KSc3O5 (C2/m) was studied in r²SCAN+rVV10, where its volumetric mass density equals 3.27 g cm⁻³, its E_compound − E_competing phases equals 82 meV per atom and its cohesive energy equals 6.55 eV per atom.
Ir2OsAs2S4 (P21/c) (no spin) was studied in r2SCAN, where its volumetric mass density equals 9.57 g cm⁻³ and its cohesive energy equals 5.02 eV per atom.